## VMoO5 (P4/n, tetragonal)
r²SCAN+rVV10 results
net magnetic moment μ: 0.00 μ_B/atom